Computed values

compound & symmetry & system & functional & remark & result \\
\hline
C$_{8}$H$_{12}$O$_{4}$ & P$\bar{1}$, triclinic & pressure: 2 GPa & r2SCAN+D3(BJ) & doubtful & electron effective mass m* 3.94 m₀ \\
Sn4PbHgSe6 & C2/m & - & GGA-PBEsol & - & R at 589 nm 61.94 %; n at 589 nm 4.733; extinction coefficient k at 589 nm 4.108; n at 193 nm 1.147; extinction coefficient k at 193 nm 1.510 \\